{"compound": "Zn(C2H5)* + H* → Zn* + C2H6* on the Pt(111) surface", "method": "harmonic transition-state theory on r²SCAN+rVV10//rev-vdW-DF2", "remark": "the same calculation in rev-vdW-DF2 missed its lab check on barriers", "log10 of the forward rate constant in s⁻¹ (200 °C, per site at unit coverages)": 2.7, "log10 of the forward rate constant in s⁻¹ (300 °C, per site at unit coverages)": 4.4, "log10 of the forward rate constant in s⁻¹ (400 °C, per site at unit coverages)": 5.6, "log10 of the backward rate constant in s⁻¹ (300 °C, per site at unit coverages)": 4.6}
{"compound": "reaction Ru(CO)4* + O* → Ru(CO)3* + CO2* on Ru(0001) precovered with 10.1 O per nm²", "system": "1.59 nm² cell", "method": "harmonic transition-state theory on r²SCAN+rVV10//rev-vdW-DF2", "remark": "the same calculation in rev-vdW-DF2 missed its lab check on clean surfaces' barriers; a ligand is bound by another atom than usual; the barrier may be too high, as the path starts above the reactants' lowest state; the barrier may be too low, as DFT didn't follow the whole path; DFT didn't follow the whole path; may be too fast, as any rise to the separated fragments isn't counted", "log10 of the forward rate constant in s⁻¹ (200 °C, per site at unit coverages)": -10.5, "log10 of the forward rate constant in s⁻¹ (300 °C, per site at unit coverages)": -6.2, "log10 of the forward rate constant in s⁻¹ (400 °C, per site at unit coverages)": -3.2}
{"compound": "dissociation of adsorbed cyclo[C(CH3)CH(O)CHCHCH] into adsorbed MeCp and adsorbed O on Ir(100)", "method": "harmonic transition-state theory on optB88-vdW//rev-vdW-DF2", "remark": "the same calculation in rev-vdW-DF2 missed its lab check on barriers", "log10 of the forward rate constant in s⁻¹ (200 °C)": 7.4, "log10 of the forward rate constant in s⁻¹ (300 °C)": 8.4, "log10 of the forward rate constant in s⁻¹ (400 °C)": 9.2, "log10 of the backward rate constant in s⁻¹ (300 °C, per site at unit coverages)": 0.5}
{"compound": "BHI2* dissociation to BHI* + I* at the (110) surface of molybdenum", "method": "harmonic transition-state theory on r²SCAN+rVV10//rev-vdW-DF2", "remark": "the same calculation in rev-vdW-DF2 missed its lab check on barriers; no saddle, as the path falls straight to the products; further bonds break past the saddle", "log10 of the forward rate constant in s⁻¹ (200 °C)": 13.0, "log10 of the forward rate constant in s⁻¹ (300 °C)": 13.1, "log10 of the forward rate constant in s⁻¹ (400 °C)": 13.1, "log10 of the backward rate constant in s⁻¹ (300 °C, per site at unit coverages)": -18.1, "log10 of the reaction probability per collision from the gas (300 °C)": 0.0}
{"compound": "the reaction TaCp(CO)2* → TaCp(CO)* + CO* on N-terminated ε-TaN(10-11)", "method": "harmonic transition-state theory on optB88-vdW//rev-vdW-DF2", "remark": "the same calculation in rev-vdW-DF2 missed its lab check on barriers; a pose with a barely broken bond is lower", "log10 of the forward rate constant in s⁻¹ (200 °C)": 12.4, "log10 of the forward rate constant in s⁻¹ (300 °C)": 12.4, "log10 of the forward rate constant in s⁻¹ (400 °C)": 12.5}
{"compound": "Al(C2H5)Cl2(ads) → Al(C2H5)Cl(ads) + Cl(ads) on Al/Cu-terminated η2-CuAl(001) in the b < c < a axis setting", "method": "harmonic transition-state theory on optB88-vdW//rev-vdW-DF2", "remark": "the same calculation in rev-vdW-DF2 missed its lab check on barriers", "log10 of the forward rate constant in s⁻¹ (200 °C)": 8.5, "log10 of the forward rate constant in s⁻¹ (300 °C)": 9.3, "log10 of the forward rate constant in s⁻¹ (400 °C)": 9.9, "log10 of the backward rate constant in s⁻¹ (300 °C, per site at unit coverages)": 10.1, "log10 of the reaction probability per collision from the gas (300 °C)": 0.0}
{"compound": "the reaction Al(C2H5)F* → AlF* + C2H5* on Al/Ru-terminated RuAl(110)", "method": "harmonic transition-state theory on rev-vdW-DF2", "remark": "this method missed its lab check on barriers", "log10 of the forward rate constant in s⁻¹ (200 °C)": 11.4, "log10 of the forward rate constant in s⁻¹ (300 °C)": 11.5, "log10 of the forward rate constant in s⁻¹ (400 °C)": 11.6, "log10 of the backward rate constant in s⁻¹ (300 °C, per site at unit coverages)": 8.5}
{"compound": "reaction Rh(acac)(cod)* + O* → Rh(cyclo[CH2CH2CHCHCH2CHCHCH])(acac)* + OH* on Rh(111) precovered with 7.6 O per nm²", "system": "1.57 nm² cell, acac: acetylacetonate, cod: 1,5-cyclooctadiene", "method": "harmonic transition-state theory on r²SCAN+rVV10//rev-vdW-DF2", "remark": "the same calculation in rev-vdW-DF2 missed its lab check on clean surfaces' barriers; the layer rearranges into a higher form than its reference, and a lower one may exist; the layer has a lower arrangement that the search missed; the search may have missed a lower arrangement of the layer; the slab's lower magnetic state isn't used; may be too fast, as any rise to the separated fragments isn't counted", "log10 of the forward rate constant in s⁻¹ (200 °C, per site at unit coverages)": -7.1, "log10 of the forward rate constant in s⁻¹ (300 °C, per site at unit coverages)": -3.8, "log10 of the forward rate constant in s⁻¹ (400 °C, per site at unit coverages)": -1.4}
{"compound": "the reaction CH3OH* → CH2OH* + H* on Al-terminated Ni2Al3(10-11)", "method": "harmonic transition-state theory on RPBE//rev-vdW-DF2", "log10 of the forward rate constant in s⁻¹ (200 °C)": -2.5, "log10 of the forward rate constant in s⁻¹ (300 °C)": -0.1, "log10 of the forward rate constant in s⁻¹ (400 °C)": 1.7, "log10 of the backward rate constant in s⁻¹ (300 °C, per site at unit coverages)": -3.7, "log10 of the reaction probability per collision from the gas (300 °C)": -12.6}
{"compound": "reaction SiH3N(CH3)2* → N(CH3)2* + SiH3* on Si-terminated MnP-type RhSi(011) (axes b < a < c) precovered with 3.8 N(CH3)2 per nm²", "system": "1.58 nm² cell", "method": "harmonic transition-state theory on r²SCAN+rVV10//rev-vdW-DF2", "remark": "the same calculation in rev-vdW-DF2 missed its lab check on clean surfaces' barriers; an adsorbed state may be short-lived; it may split as it lands; the layer rearranges into a higher form than its reference, and a lower one may exist; only an estimate, as no saddle converged; may be too fast, as any rise to the separated fragments isn't counted", "log10 of the forward rate constant in s⁻¹ (200 °C)": 10.0, "log10 of the forward rate constant in s⁻¹ (300 °C)": 10.2, "log10 of the forward rate constant in s⁻¹ (400 °C)": 10.3}
{"compound": "surface step dmap* + H2O2* → Hdmap* + OOH* over the (111) facet of Cu", "system": "Hdmap: 1-dimethylamino-2-propanol, dmap: 1-dimethylamino-2-propoxide", "method": "harmonic transition-state theory on optB88-vdW//rev-vdW-DF2", "remark": "the same calculation in rev-vdW-DF2 missed its lab check on barriers", "log10 of the forward rate constant in s⁻¹ (200 °C, per site at unit coverages)": 11.1, "log10 of the forward rate constant in s⁻¹ (300 °C, per site at unit coverages)": 11.4, "log10 of the forward rate constant in s⁻¹ (400 °C, per site at unit coverages)": 11.7, "log10 of the backward rate constant in s⁻¹ (300 °C, per site at unit coverages)": 13.1}
{"compound": "reaction Co(Cp)* → Co(cyclo[CCHCHCHCH])* + H* on Co/Si-terminated CoSi2(110)", "method": "harmonic transition-state theory on rev-vdW-DF2", "remark": "this method missed its lab check on barriers", "log10 of the forward rate constant in s⁻¹ (200 °C)": 4.3, "log10 of the forward rate constant in s⁻¹ (300 °C)": 6.0, "log10 of the forward rate constant in s⁻¹ (400 °C)": 7.2, "log10 of the backward rate constant in s⁻¹ (300 °C, per site at unit coverages)": 6.6}